Computed values

Calculations on Bi1 O8 Sc1 V2 (I-4m2, no. 119) with r2SCAN+rVV10 yield a density of 5.19 g/cm³, an energy above competing phases of 45 meV/atom and a cohesive energy of 5.92 eV/atom.